Computed values

crystal & symmetry & system & functional & remark & result \\
\hline
ZrO2 (polar orthorhombic Pca2₁) doped with In on 6.25% of the cation sublattice and charge-balanced by vacancies on 1.56% of O sites & - & on a (111) polar-phase template at +2% epitaxial strain, in its own energetically favored orientation, one Zr30In2O63 quasirandom configuration & HSE06 on r²SCAN+rVV10 geometries & not checked against measurements & energy relative to the polar Pca21 film 0.0 meV per formula unit \\
gaseous In(SiMe3)Cl2 & - & name: dichloro(trimethylsilyl)indium & binary-encounter-Bethe (BEB) theory on G0W0 levels//ωB97X-D3(BJ) & not checked against measurements & total electron-impact ionization cross section at 70 eV 24.0 Å²; total electron-impact ionization cross section at 100 eV 23.0 Å²; total electron-impact ionization cross section at 200 eV 18.0 Å²; total electron-impact ionization cross section at 500 eV 10.5 Å²; total electron-impact ionization cross section at 1000 eV 6.36 Å² \\
Br-covered 4H-SiC(11-20) (bare starting surface, 3.7 Br nm⁻²) & - & lateral cell area of 1.07 nm² & RPBE//r²SCAN+rVV10 & r2SCAN+rVV10 missed its lab check on level shifts & shift of the vacuum level from the unmodified surface (against the potential deep in the slab) 0.47 eV \\
gaseous 2-C4F8 & - & name: (E)-octafluoro-2-butene & binary-encounter-Bethe (BEB) theory on G0W0 levels//ωB97X-D3(BJ) & not checked against measurements & electron-impact ionization rate coefficient (Maxwellian electrons, kT = 2 eV) 4.5e-17 m³/s; electron-impact ionization rate coefficient (Maxwellian electrons, kT = 3 eV) 6.3e-16 m³/s; electron-impact ionization rate coefficient (Maxwellian electrons, kT = 5 eV) 6.9e-15 m³/s; electron-impact ionization rate coefficient (Maxwellian electrons, kT = 10 eV) 5.7e-14 m³/s \\
gaseous Zn2(S2CNEt2)4 in the saturated vapor over solid Zn2(S2CNEt2)4 & - & molecular solid crystallizing in P21/c, primitive cell containing 2 formula units & PBE0-D4//rev-vdW-DF2 & the same calculation in rev-vdW-DF2 missed its lab check on differences between like compounds; melting and decomposition are ignored; this method overstates metal-organics' vapor pressures, on average over tenfold & mole fraction (at the temperature where the vapor pressure is 1 Torr) 3.5e-05 \\
oxygen vacancy in amorphous In–Si–O (In:Si = 14:1) & - & averaged over sites, Fermi level at EC, chemical potential from ½O2 & HSE06 (relaxed in HSE06) & a learned potential made the glass; not checked against measurements & formation energy (charge +2) 1.99 eV \\
one Cl atom on free-standing pristine graphene & - & - & HSE06-D3(BJ) on r²SCAN+rVV10 geometries & barely checked against measurements & binding energy (at its deepest site, against the free atom, positive if bound) 0.68 eV; energy relative to ½ Cl2 (at its deepest site) 0.64 eV \\
a-InGaZnO (In:Ga:Zn = 3:2:1) & - & O atom (bonded to 1 In, 1 Ga and 2 Zn; to 1 Ga and 2 Zn without the defect; 2.85 Å from the defect) at an O vacancy holding one H (charge -1; as H on metal; the missing O was bonded to 1 In, 1 Ga and 1 Zn; nearest metals In at 1.7 Å, Ga at 1.8 Å, Ga at 2.7 Å, Ga at 3.1 Å and In at 3.7 Å) & r2SCAN & such values missed their lab check; a learned potential made the glass; metals trap two of the electrons, and in HSE06 such forms are almost never as stable as charge +1; includes a lasting rearrangement of the glass & quadrupole coupling C_Q of ¹⁷O -1.36 MHz; field-gradient asymmetry η 0.22 \\
a-InGaZnO (In:Ga:Zn = 2:3:1) & - & Ga atom (bonded to 4 O; 3.89 Å from the defect) at an O vacancy (charge +2; the missing O was bonded to 1 In, 1 Ga and 1 Zn; nearest metals Zn at 1.7 Å, Ga at 1.9 Å, In at 2.3 Å, Ga at 3.5 Å and Ga at 3.8 Å) & r2SCAN & such values missed their lab check; a learned potential made the glass & quadrupole coupling C_Q of ⁷¹Ga 15.5 MHz; field-gradient asymmetry η 0.76 \\
MgO & Fm-3m & B on Mg's site next to N on O's site, charge 0, atom: Mg with 5 O at 2.02 to 2.17 Å, 1 N at 2.12 Å and 1 B at 2.35 Å, 2.1 Å from the defect & r2SCAN & - & Bader charge of Mg (ground state) 1.65 e; change in the Bader charge of Mg (from the perfect crystal) -0.02 e \\
amorphous In-Ga-Zn oxide (In:Ga:Zn = 5:1:3) & - & In atom (bonded to 6 O; 3.91 Å from the defect) at an O vacancy holding one H (charge -1; as H on metal; the missing O was bonded to 2 In and 2 Zn; nearest metals In at 1.7 Å, In at 2.0 Å, Zn at 2.3 Å, Zn at 2.9 Å and Ga at 3.6 Å) & r2SCAN & such values missed their lab check, which had only other elements; a learned potential made the glass; it may ionize in a larger cell; metals trap two of the electrons, and in HSE06 such forms are almost never as stable as charge +1 & quadrupole coupling C_Q of ¹¹⁵In -205 MHz; field-gradient asymmetry η 0.66 \\
bare Co(0001) & - & C atom (bonded to O and 2 C, and to Co of the surface) of intact adsorbed acetone, coverage 1.19 per nm² & r²SCAN+rVV10 & - & bond length C-O 1.37 Å; bond length C-C 1.50 Å; bond length C-Co (to the surface) 2.02 Å; height above the adsorbate-free surface's top heavy atom 2.1 Å \\